Simulation summary

DD-RSH-CAM predicts that ScNbS4 in P2/c has a calculated E_g (direct) of 0.873 eV.
BLYP predicts that Rb2LiRhF6 in Fm-3m has a calculated E_g (direct) of 2.026 eV.